tetragonal AsLaRh3 (I4mm, No. 107) by r²SCAN -> 4s-projected electron count per As site in the occupied bands 1.5, occupied As 4s band center relative to the Fermi level -12.12 eV, 4p-projected electron count per As site in the occupied bands 3.3, occupied As 4p band center relative to the Fermi level -4.63 eV
monoclinic Br2CdFRb (P2_1/m, No. 11) by r²SCAN+rVV10 -> 2p-projected electron count per F site in the occupied bands 5.8, occupied F 2p band center relative to the valence band maximum -1.94 eV
CaSnSb (P4/nmm) by r²SCAN+rVV10 -> 5s-projected electron count per Sn site in the occupied bands 1.6, occupied Sn 5s band center relative to the Fermi level -7.16 eV, 5p-projected electron count per Sn site in the occupied bands 2.6, 5s-projected electron count per Sb site in the occupied bands 1.7, occupied Sb 5s band center relative to the Fermi level -8.95 eV, 5p-projected electron count per Sb site in the occupied bands 4.4
monoclinic BaF2MnO4P (P2_1/c, No. 14) by r²SCAN+U -> 5p-projected electron count per Ba site in the occupied bands 6.0, occupied Ba 5p band center relative to the valence band maximum -10.60 eV, 3d-projected electron count per Mn site in the occupied bands 4.8, occupied Mn 3d band center relative to the valence band maximum -3.63 eV, 3p-projected electron count per P site in the occupied bands 1.0, occupied P 3p band center relative to the valence band maximum -5.40 eV
monoclinic K2O6Rb3Re (C2/m, No. 12) by r²SCAN -> 2p-projected electron count per O site in the occupied bands 5.0, occupied O 2p band center relative to the valence band maximum -1.57 eV
orthorhombic AlNb3Ta2 (Cmmm, No. 65) by r²SCAN -> 5d-projected electron count per Ta site in the occupied bands 4.0, occupied Ta 5d band center relative to the Fermi level -1.66 eV, 4d-projected electron count per Nb site in the occupied bands 4.3, occupied Nb 4d band center relative to the Fermi level -1.83 eV, 3p-projected electron count per Al site in the occupied bands 2.3, occupied Al 3p band center relative to the Fermi level -2.57 eV
Ca3Ni7Pd2 (R-3m) by r²SCAN -> 3d-projected electron count per Ni site in the occupied bands 8.9, occupied Ni 3d band center relative to the Fermi level -1.66 eV, 4d-projected electron count per Pd site in the occupied bands 9.5, occupied Pd 4d band center relative to the Fermi level -3.10 eV
triclinic GaO8Si3Tl (P-1, No. 2) by r²SCAN -> 6s-projected electron count per Tl site in the occupied bands 1.9, occupied Tl 6s band center relative to the valence band maximum -1.98 eV, 6p-projected electron count per Tl site in the occupied bands 0.4, occupied Tl 6p band center relative to the valence band maximum -2.29 eV, 4s-projected electron count per Ga site in the occupied bands 0.5, occupied Ga 4s band center relative to the valence band maximum -6.25 eV
cubic La3O12Sb5 (I-43m, No. 217) by r²SCAN -> 5p-projected electron count per Sb site in the occupied bands 1.6, occupied Sb 5p band center relative to the valence band maximum -3.17 eV, 2p-projected electron count per O site in the occupied bands 4.9, occupied O 2p band center relative to the valence band maximum -2.60 eV
HfSnF6 (P2/c) by r²SCAN+rVV10 -> 2p-projected electron count per F site in the occupied bands 5.6, occupied F 2p band center relative to the valence band maximum -4.04 eV
tetragonal AlPdZn2 (P4/mmm, No. 123) by r²SCAN -> 4d-projected electron count per Pd site in the occupied bands 9.5, occupied Pd 4d band center relative to the Fermi level -4.07 eV, 3d-projected electron count per Zn site in the occupied bands 10, occupied Zn 3d band center relative to the Fermi level -8.08 eV, 3p-projected electron count per Al site in the occupied bands 3.0, occupied Al 3p band center relative to the Fermi level -4.12 eV
tetragonal Bi2Fe (I4/mcm, No. 140) by r²SCAN -> 3d-projected electron count per Fe site in the occupied bands 6.7, occupied Fe 3d band center relative to the Fermi level -2.85 eV, 6s-projected electron count per Bi site in the occupied bands 1.9, occupied Bi 6s band center relative to the Fermi level -11.10 eV, 6p-projected electron count per Bi site in the occupied bands 3.3, occupied Bi 6p band center relative to the Fermi level -3.30 eV
monoclinic Al2Br8Ca (C2/m, No. 12) by r²SCAN+rVV10 -> 3p-projected electron count per Al site in the occupied bands 1.6, 4p-projected electron count per Br site in the occupied bands 5.4, occupied Br 4p band center relative to the valence band maximum -1.46 eV
orthorhombic Ir6TiZn5 (Immm, No. 71) by r²SCAN -> 3d-projected electron count per Ti site in the occupied bands 2.8, occupied Ti 3d band center relative to the Fermi level -2.84 eV, 5d-projected electron count per Ir site in the occupied bands 8.3, occupied Ir 5d band center relative to the Fermi level -2.52 eV, 3d-projected electron count per Zn site in the occupied bands 9.9, occupied Zn 3d band center relative to the Fermi level -6.88 eV
SrHfTeO6 (P-31c) by r²SCAN -> 5d-projected electron count per Hf site in the occupied bands 1.6, occupied Hf 5d band center relative to the valence band maximum -2.72 eV, 5s-projected electron count per Te site in the occupied bands 0.7, occupied Te 5s band center relative to the valence band maximum -8.56 eV, 5p-projected electron count per Te site in the occupied bands 1.2, occupied Te 5p band center relative to the valence band maximum -4.79 eV
orthorhombic Al9Pt4Y11 (Cmmm, No. 65) by r²SCAN -> 4d-projected electron count per Y site in the occupied bands 2.1, occupied Y 4d band center relative to the Fermi level -2.33 eV, 5d-projected electron count per Pt site in the occupied bands 8.9, occupied Pt 5d band center relative to the Fermi level -3.83 eV, 3p-projected electron count per Al site in the occupied bands 2.3, occupied Al 3p band center relative to the Fermi level -2.19 eV